According to r²SCAN+U, MnO6TeZn [P-31c] has a me* of 2.60 m_e.
According to r²SCAN+U, Ga2UBr6 [P21/c] has a me* of 35.00 m_e.
According to r²SCAN+rVV10, Np2SnCl8 [C2/m] has a me* of 7.90 m_e.
At the r²SCAN+rVV10 level, GaPS2Se2 [P1] shows a me* of 0.82 m_e.